Computed values

hybrid DFT (HSE06) run on Be2Zn2Te3Se (space group Pm) (remark: doubtful: it includes the strain energy of another functional's geometry) finished: formation energy referenced to the Pmc21 phases of BeZnTe2 and BeZnSe2 = 31.45 meV/atom